Computed values

[r2SCAN+rVV10] amorphous SiO2 surface model (OH coverage = 4.1 nm⁻²), band of the O-H stretch of hydrogen-bonded OH bonded to Si (the 3rd highest in wavenumber of 3 such; one mode per cell) at the reacting site after the step O-H* + SiMe3(NC4H8) → O-SiMe2(NC4H8)* + CH4, in-plane cell area of 1.5 nm² (remark: one small patch, and a learned potential made the glass; the product may have lower forms): average length of the stretching bonds = 1.042 Å, k_∥ (Cartesian, interatomic, along the bond) = 20.7 eV/Å², hydrogen-bonding distance r(H···N) = 1.60 Å
[rev-vdW-DF2] amorphous InGaZnO4 with 6.9 OH per nm², band of the O-H stretch of hydrogen-bonded OH bonded to Ga and In (the higher in wavenumber of 2 such; one mode per cell) at the reacting site after the step O-H* + O-WF5* → (O)2WF4* + HF (earlier: WF6 binds at O-H and loses F as HF), 1.2 nm² cell (remark: one small patch, and a learned potential made the glass; the product may have lower forms): average length of the stretching bonds = 0.985 Å
[PBEsol] (0001) surface of β-Si3N4 bearing 6.0 NH2 and 6.0 NH per square nanometer, band of the antisymmetric Si-C stretch of CH3 bonded to Si (mixed with the rock of CH3 bonded to Si; skeletal bend at Si bonded to two C and two N; the higher in wavenumber of 2 such; one mode per cell) at the reacting site after the step N-H* + SiMe2(NMe2)2 → N-SiMe2(NMe2)* + HNMe2, in-plane cell area of 1.5 nm² (remark: the product may have lower forms): average length of the stretching bonds = 1.876 Å
[PBEsol] Ru(0001) with no preadsorbed species, band of the antisymmetric C-H stretch of CH3 bonded to N (2 modes per cell) at the reacting site after the step NMe2* → MeN=CH2* + H* (earlier: NMe2 is adsorbed alone), in-plane cell area of 1.0 nm² (remark: the product may have lower forms): average length of the stretching bonds = 1.108 Å
[rev-vdW-DF2] Si(100)-(2×1), with one NH2 and one H on each dimer, and every NH2 on the same side of the row, band of the Hf-N stretch of NH bonded to Hf and Si (one mode per cell) at the reacting site after the step N-H* + Hf(NEtMe)4 → N-Hf(NEtMe)3* + HNEtMe, 1.2 nm² cell (remark: the product may have lower forms): average length of the stretching bonds = 2.125 Å
[rev-vdW-DF2] hydroxylated monoclinic HfO2(-111), with 2.3 terminal OH and 2.3 bridging OH per nm², band of the symmetric Ga-C stretch of CH2 bonded to C and Ga (2 modes per cell) at the reacting site after the step O-H* + GaEt3 → O-GaEt2* + C2H6, 1.3 nm² cell (remark: the product may have lower forms): average length of the stretching bonds = 1.994 Å
[PBEsol] Ge(100)-(2×1)-H phase with all dimers doubly occupied as H–Ge–Ge–H, band of the Ge-H stretch of GeH bonded to three Ge (one mode per cell) at the reacting site before the step Ge-H* + Hf(NEtMe)4 → Ge-NEtMe* + HfH(NEtMe)3, in-plane cell area of 1.3 nm²: average length of the stretching bonds = 1.549 Å
[PBEsol] bare rutile SnO2(110), band of the symmetric Mo-O stretch of O bonded to Mo and two Sn (one mode per cell) at the reacting site after the step MoO2Cl2 → MoO2Cl* + Cl*, in-plane cell area of 1.3 nm² (remark: the product may have lower forms): average length of the stretching bonds = 1.939 Å
[rev-vdW-DF2] bare GaN(10-10) surface, band of the antisymmetric C-H stretch of CH3 bonded to Si (the 3rd highest in wavenumber of 3 such; 2 modes per cell) at the reacting site after the step SiMe3(NMe2) → SiMe3* + NMe2*, in-plane cell area of 1.0 nm² (remark: the product may have lower forms): average length of the stretching bonds = 1.108 Å
[PBEsol] Ir(111) with no preadsorbed species, band of the antisymmetric Ir-O stretch of O bonded to three Ir (2 modes per cell) at the reacting site after the step RuO4 → RuO3* + O*, in-plane cell area of 1.0 nm² (remark: the product may have lower forms): average length of the stretching bonds = 2.043 Å
[rev-vdW-DF2] pristine hexagonal La2O3(0001), band of the Hf-Cl stretch of Cl bonded to Hf (mixed with the La-O stretch of O bonded to Hf and two La; one mode per cell) at the reacting site after the step HfCl4 → HfCl3* + Cl*, in-plane cell area of 1.2 nm² (remark: other bonds also changed, which the equation doesn't show; the product may have lower forms): average length of the stretching bonds = 2.382 Å
[PBEsol] Mo(110) with no preadsorbed species, band of the C-C stretch of CH bonded to two C and Mo (mixed with the C-C stretch of CH bonded to two C and two Mo; bend of CH bonded to two C and two Mo; one mode per cell) at the reacting site after the step RuCp2 → Ru(C5H5)* + C5H5*, in-plane cell area of 1.1 nm² (remark: the product may have lower forms): average length of the stretching bonds = 1.446 Å
[r2SCAN+rVV10] hydroxylated α-Al2O3(0001) with a bridging OH density of 15.3 nm⁻², band of the symmetric Si-C stretch of CH3 bonded to Si (one mode per cell) at the reacting site after the step O-H* + SiMe2(NMe2)2 → O-SiMe2(NMe2)* + HNMe2, in-plane cell area of 1.4 nm² (remark: the product may have lower forms): average length of the stretching bonds = 1.873 Å, k_∥ (Cartesian, interatomic, along the bond) = 14.2 eV/Å², contribution of the assigned motion to the band = 58 %